Simulation summary

DFT (PBEsol) predicts that ordered PbS0.5Se0.5 (100) (#129) (8.6 Å slab) has a mean nearest-neighbour distance of 2.781 Å, a distance between the top and bottom atomic planes of the slab of 6.437 Å and a minimum distance between any two atoms of 2.726 Å. DFT (PBEsol) predicts that Cu3O4 (#227) (remark: doubtful) has a heat of formation of -0.52 eV atom⁻¹. HSE06 hybrid DFT gives NaAsF6 (001) (#225) (4.0 Å slab) a calculated bandgap of 7.85 eV. GLLB-SC gives ordered SiSe0.5S1.5 (#5) (remark: doubtful) an electron effective mass m* of 0.56 m₀.